Simulation summary

Crystal & Space group & Functional & Result \\
\hline
MgZn2WO6 & R3 & PBEsol & elastic constant C13 91.91 GPa; elastic constant C33 235.9 GPa; elastic constant C44 66.50 GPa; Poisson's ratio (Hill average) 0.293; longitudinal speed of sound in a polycrystal 6.057 km/s; transverse speed of sound in a polycrystal 3.276 km/s \\
MgCd2ZnTe4 & R3m & PBEsol & elastic constant C13 27.95 GPa; elastic constant C33 71.03 GPa; elastic constant C44 12.45 GPa; Poisson's ratio (Hill average) 0.341; longitudinal speed of sound in a polycrystal 3.394 km/s; transverse speed of sound in a polycrystal 1.667 km/s \\
chalcopyrite-type CuN$_{2}$P & - & PBEsol & elastic constant C13 181.3 GPa; elastic constant C33 355.2 GPa; elastic constant C44 127.8 GPa; Poisson's ratio (Hill average) 0.299; longitudinal speed of sound in a polycrystal 8.238 km/s; transverse speed of sound in a polycrystal 4.408 km/s \\
ordered AlAs$_{0.5}$Sb$_{0.5}$ & P3m1 & LDA & elastic constant C13 30.45 GPa; elastic constant C33 135.1 GPa; elastic constant C44 28.50 GPa; Poisson's ratio (Hill average) 0.264; Vickers hardness (empirical estimate) 5.352 GPa; longitudinal speed of sound in a polycrystal 5.182 km/s \\
Al$_{7}$As$_{2}$Sb$_{5}$ & R3m & PBEsol & elastic constant C13 31.38 GPa; elastic constant C33 112.3 GPa; elastic constant C44 27.33 GPa; Poisson's ratio (Hill average) 0.271; Vickers hardness (empirical estimate) 4.673 GPa; longitudinal speed of sound in a polycrystal 4.896 km/s \\
AlNaTe$_{4}$Zn$_{2}$ & I-42m & HSE06 & elastic constant C13 32.18 GPa; elastic constant C33 48.17 GPa; elastic constant C44 18.09 GPa; Poisson's ratio (Hill average) 0.338; longitudinal speed of sound in a polycrystal 3.527 km/s; transverse speed of sound in a polycrystal 1.747 km/s \\
ClF$_{2}$Na$_{3}$ & P-3m1 & SOGGA11 & elastic constant C13 14.07 GPa; elastic constant C33 57.86 GPa; elastic constant C44 16.69 GPa; Poisson's ratio (Hill average) 0.260; longitudinal speed of sound in a polycrystal 4.827 km/s; transverse speed of sound in a polycrystal 2.748 km/s \\
GaHPRb & P3m1 & PBEsol & elastic constant C13 20.49 GPa; elastic constant C33 45.68 GPa; elastic constant C44 25.70 GPa; Poisson's ratio (Hill average) 0.231; longitudinal speed of sound in a polycrystal 4.430 km/s; transverse speed of sound in a polycrystal 2.622 km/s \\
AsCaLaS & R3m & PBEsol & elastic constant C13 40.37 GPa; elastic constant C33 90.00 GPa; elastic constant C44 44.19 GPa; Poisson's ratio (Hill average) 0.244; longitudinal speed of sound in a polycrystal 4.897 km/s; transverse speed of sound in a polycrystal 2.849 km/s \\
AgMgSr$_{2}$ & P4mm & PBEsol & elastic constant C13 16.87 GPa; elastic constant C33 37.01 GPa; elastic constant C44 14.76 GPa; Drude plasma energy (mean over directions) 3.675 eV; Drude plasma energy (in the basal plane) 3.611 eV; Drude plasma energy (along c) 3.798 eV \\
ordered AlSe$_{0.5}$S$_{0.5}$ & R3m & PBEsol+D3 & elastic constant C13 12.49 GPa; elastic constant C33 40.01 GPa; elastic constant C44 11.18 GPa; Poisson's ratio (Hill average) 0.247 \\
AlGaNiPd & P4mm & HSE06 & elastic constant C13 148.5 GPa; elastic constant C33 197.4 GPa; elastic constant C44 84.38 GPa; Poisson's ratio (Hill average) 0.349; longitudinal speed of sound in a polycrystal 5.379 km/s; transverse speed of sound in a polycrystal 2.591 km/s \\
PdPtSr$_{2}$ & R3m & WC & elastic constant C13 14.21 GPa; elastic constant C33 32.93 GPa; elastic constant C44 3.29 GPa; Poisson's ratio (Hill average) 0.383; longitudinal speed of sound in a polycrystal 2.720 km/s; transverse speed of sound in a polycrystal 1.183 km/s \\
AgBr$_{2}$Cl$_{4}$Fr$_{2}$Sb & I4/mmm & PBEsol & elastic constant C13 19.36 GPa; elastic constant C33 53.20 GPa; elastic constant C44 8.05 GPa; Poisson's ratio (Hill average) 0.340; longitudinal speed of sound in a polycrystal 2.887 km/s; transverse speed of sound in a polycrystal 1.422 km/s \\
GaI$_{4}$Na & I-4 & PBEsol & elastic constant C13 5.35 GPa; elastic constant C33 5.81 GPa; elastic constant C44 0.96 GPa; Poisson's ratio (Hill average) 0.439; longitudinal speed of sound in a polycrystal 1.302 km/s; transverse speed of sound in a polycrystal 0.430 km/s \\
TiSi3C4 & P-4m2 & GFN1-xTB (tight binding) & elastic constant C13 133.3 GPa; elastic constant C33 259.1 GPa; elastic constant C44 83.75 GPa; Poisson's ratio (Hill average) 0.299; longitudinal speed of sound in a polycrystal 9.513 km/s; transverse speed of sound in a polycrystal 5.091 km/s \\
Mn2CdGe & I4mm & PBEsol & elastic constant C13 94.60 GPa; elastic constant C33 230.3 GPa; elastic constant C44 44.68 GPa; Poisson's ratio (Hill average) 0.315; longitudinal speed of sound in a polycrystal 5.096 km/s; transverse speed of sound in a polycrystal 2.651 km/s \\
SbSc$_{2}$Se & P4/mmm & PBEsol & elastic constant C13 22.01 GPa; elastic constant C33 195.0 GPa; elastic constant C44 29.95 GPa; Poisson's ratio (Hill average) 0.259; longitudinal speed of sound in a polycrystal 5.058 km/s; transverse speed of sound in a polycrystal 2.884 km/s \\
PScY$_{2}$ & R-3m & PBEsol & elastic constant C13 26.69 GPa; elastic constant C33 80.20 GPa; elastic constant C44 22.51 GPa; Drude plasma energy (mean over directions) 2.630 eV; Drude plasma energy (in the basal plane) 2.620 eV; Drude plasma energy (along c) 2.648 eV \\
AsBiCaMg$_{2}$ & P3m1 & r2SCAN & elastic constant C13 23.26 GPa; elastic constant C33 80.33 GPa; elastic constant C44 34.50 GPa; Poisson's ratio (Hill average) 0.221; longitudinal speed of sound in a polycrystal 4.348 km/s; transverse speed of sound in a polycrystal 2.602 km/s \\
HfNiRhZn & I-4m2 & HSE06 & elastic constant C13 155.0 GPa; elastic constant C33 238.0 GPa; elastic constant C44 91.18 GPa; Poisson's ratio (Hill average) 0.334; longitudinal speed of sound in a polycrystal 4.775 km/s; transverse speed of sound in a polycrystal 2.385 km/s \\
Ba$_{2}$CaSe$_{3}$ & P-3m1 & r2SCAN & elastic constant C13 29.82 GPa; elastic constant C33 70.71 GPa; elastic constant C44 32.87 GPa; Poisson's ratio (Hill average) 0.252; longitudinal speed of sound in a polycrystal 4.049 km/s; transverse speed of sound in a polycrystal 2.332 km/s \\
ordered In$_{0.8}$Al$_{0.2}$P & R3m & PBEsol & elastic constant C13 39.83 GPa; elastic constant C33 132.5 GPa; elastic constant C44 30.02 GPa; Poisson's ratio (Hill average) 0.290; Vickers hardness (empirical estimate) 5.177 GPa; longitudinal speed of sound in a polycrystal 5.149 km/s \\
CuP$_{2}$Sc$_{6}$ & P-62m & PBEsol & elastic constant C13 59.69 GPa; elastic constant C33 121.6 GPa; elastic constant C44 61.36 GPa; largest spin moment on one atom 0.094 μB; Poisson's ratio (Hill average) 0.273; longitudinal speed of sound in a polycrystal 6.259 km/s \\
BaO$_{6}$SnW & P312 & LDA & elastic constant C13 56.88 GPa; elastic constant C33 87.54 GPa; elastic constant C44 36.05 GPa; Poisson's ratio (Hill average) 0.331; longitudinal speed of sound in a polycrystal 4.652 km/s; transverse speed of sound in a polycrystal 2.337 km/s \\
ordered MgS0.25Se0.25Te0.5 & P3m1 & PBEsol & elastic constant C13 31.59 GPa; elastic constant C33 60.50 GPa; elastic constant C44 10.80 GPa; Poisson's ratio (Hill average) 0.365; longitudinal speed of sound in a polycrystal 4.168 km/s; transverse speed of sound in a polycrystal 1.922 km/s \\
CsZnAs & P-6m2 & HSE06 & elastic constant C13 10.01 GPa; elastic constant C33 55.82 GPa; elastic constant C44 13.12 GPa; Poisson's ratio (Hill average) 0.242; longitudinal speed of sound in a polycrystal 3.613 km/s; transverse speed of sound in a polycrystal 2.108 km/s \\
Rb6Te2SeS & P3 & PBEsol & elastic constant C13 10.07 GPa; elastic constant C33 24.69 GPa; elastic constant C44 10.05 GPa; Poisson's ratio (Hill average) 0.269; longitudinal speed of sound in a polycrystal 2.688 km/s; transverse speed of sound in a polycrystal 1.512 km/s \\
CuLaY$_{2}$ & P4/mmm & PBEsol & elastic constant C13 34.29 GPa; elastic constant C33 55.24 GPa; elastic constant C44 32.14 GPa; Drude plasma energy (mean over directions) 4.050 eV; Drude plasma energy (in the basal plane) 4.379 eV; Drude plasma energy (along c) 3.294 eV \\
BaCdCu & P-6m2 & BLYP & elastic constant C13 24.94 GPa; elastic constant C33 43.97 GPa; elastic constant C44 14.27 GPa; Poisson's ratio (Hill average) 0.341; longitudinal speed of sound in a polycrystal 3.114 km/s; transverse speed of sound in a polycrystal 1.529 km/s \\
Mg$_{7}$Se$_{6}$Te & R3m & PBEsol & elastic constant C13 31.15 GPa; elastic constant C33 74.16 GPa; elastic constant C44 12.08 GPa; Poisson's ratio (Hill average) 0.357; longitudinal speed of sound in a polycrystal 4.372 km/s; transverse speed of sound in a polycrystal 2.062 km/s \\
AsITe & P3m1 & LDA & elastic constant C13 14.97 GPa; elastic constant C33 32.76 GPa; elastic constant C44 13.79 GPa; Poisson's ratio (Hill average) 0.245 \\